First-principles data

With r2SCAN meta-GGA, we obtain for a Sc dopant on a Nb site in NbW2 in Fd-3m (1 in 8) a DOS near E_F (about ±0.4 eV) of 0.716 states/eV per atom. With PBEsol+DMFT, we obtain for Sn substituting for Mg in MgZrCo4 in F-43m (1 in 4) a largest lasting magnetic moment of any d shell in the paramagnetic regime of 0.413 Bohr magnetons and a largest instantaneous d-shell moment m_inst of 1.493 Bohr magnetons. Calculations on a neutral native Al interstitial in FeAlF6 in P-31c (48-atom cell) with HSE06 hybrid DFT yield a computed largest energy gap near the Fermi level of 2.617 eV, a computed ε(lowest unoccupied) − ε(highest occupied) of 0.037 eV, a total spin moment m_s of the cell of 27 Bohr magnetons and a maximum local spin moment of 4.304 Bohr magnetons. With HSE06 hybrid DFT, we obtain for Sr4PbS5 in I4/mmm a volume of 27 Å3/atom. Calculations on a Sb dopant on a Te site (site 3 of 5) in triclinic IrTe2 in P-1 (1 in 30) with DFT-LDA (remark: doubtful: it includes the strain energy of another functional's geometry) yield a ΔE_sub of 0.1 eV. With HSE06 hybrid DFT, we obtain for a Pt dopant on a Hg site in stannite-type Cu2HgGeS4 (1 in 4) a computed largest energy gap near the Fermi level of 0.503 eV and a computed ε(lowest unoccupied) − ε(highest occupied) of 0.503 eV. Experimentally, undoped Cu2HgGeS4 (high-temperature orthorhombic, Pmn21) has a band gap of 1.6 eV. Calculations on GaAl4P2As3 in R3m with DFT-LDA yield a hole effective mass m_h* harmonically averaged over directions of 0.216 m₀. Calculations on PdAu2Sn4 in C2/m with HSE06 hybrid DFT yield a DOS near E_F (about ±0.2 eV) of 0.291 states/eV per atom. With r2SCAN meta-GGA, we obtain for Zr4RuRh3 in Amm2 a mean Ru–neighbor distance (11 nearest neighbors) of 2.943 angstrom. Calculations on a neutral Ti-on-Fe antisite defect in Ti2Fe2Rh2GaAl in P-4m2 (32-atom cell, from the pure elements) with r2SCAN meta-GGA (remark: doubtful) yield a ΔE_f of 0.6 eV. With r2SCAN meta-GGA, we obtain for a Zn dopant on an Al site in LiHfPtAl in F-43m (1 in 8) (remark: doubtful) a total spin moment m_s of the cell of 0.993 Bohr magnetons. Calculations on a neutral Pt-on-Rh antisite defect in Ta5RhPt4 in P4/mmm (40-atom cell, from the pure elements) with r2SCAN meta-GGA yield a ΔE_f of -0.5 eV. Calculations on a neutral N vacancy defect (site 4 of 4) in HfZr6N7 in C2/m (28-atom cell) with r2SCAN meta-GGA yield a DOS near E_F (about ±0.4 eV) of 0.324 states/eV per atom. Calculations on Ca2Pb3As3O12Br in P63/m with HISS yield an average electron effective mass of 0.89 m₀. With DFT (PBEsol), we obtain for ScAuAgGa in F-43m a DOS near E_F (about ±0.2 eV) of 0.373 states/eV per atom, a Fermi velocity averaged over the Fermi surface of 6.499 10⁵ m/s, a G_H of 19.14 GPa, an isotropic Young's modulus in the Voigt–Reuss–Hill (VRH) scheme of 54.44 GPa, an elastic modulus C11 of 121.0 GPa and an elastic modulus C12 of 113.8 GPa. With AM05, we obtain for a Zr dopant on a La site (15-fold site) in LaPtSn2 in P2_1/m (1 in 8) (remark: doubtful: it includes the strain energy of another functional's geometry) a ΔE_sub of 1.6 eV. With r2SCAN meta-GGA, we obtain for a B dopant on a S site in rock-salt ScS (1 in 16) (remark: doubtful) a ΔE_sub of 2.2 eV. With DFT (PBEsol), we obtain for a film with its surfaces parallel to the (100) planes of TiFePt2 (about 8 Å thick ({110} on the underlying tetragonal axes), with Ni for the outermost Fe) (remark: doubtful) a workfunction of 4.7 eV. Calculations on a (110)-oriented surface of Mg2Rh in Cmcm (12.4 Å film) with r2SCAN+rVV10 (remark: doubtful: it includes the strain energy of another functional's geometry) yield a surface energy of 1.6 J m⁻². Calculations on the (100) surface of CaZn3Al in I4mm (6.2 Å film) with HSE06 hybrid DFT yield a DOS near E_F (about ±0.2 eV) of 0.486 states/eV per atom. With r2SCAN+SOC, we obtain for La4Ni3Pb4 in R3 a DOS near E_F (about ±0.4 eV) of 0.686 states/eV per atom. With HSE06 hybrid DFT, we obtain for a neutral O interstitial in ZrPd6Zn in P4/mmm (32-atom cell) a DOS near E_F (about ±0.4 eV) of 0.318 states/eV per atom. Calculations on a neutral Ga vacancy defect (next to 3 As and 1 P) in Ga3AlPAs3 in P3m1 (32-atom cell) with r2SCAN meta-GGA (remark: doubtful: the moment doesn't fit the electron count, so bands are partly filled on this k-mesh) yield a total spin moment m_s of the cell of 1.104 Bohr magnetons and a maximum local spin moment of 0.350 Bohr magnetons. Calculations on a neutral As-on-Ga antisite defect (next to 1 N) in Ga3B5N4As4 in Cm (32-atom cell, from the pure elements) with PET-MAD-S 1.6 (machine-learned potential) yield a ΔE_f of 0.4 eV.